Computed values

A Si atom occupying an Al lattice site next to a Ca atom occupying an Al lattice site (Si_Al–Ca_Al) in w-AlN was studied in r2SCAN (remark: at or just beyond a band edge in HSE06), where its transition level above valence band (0/-2) equals 5.34 eV.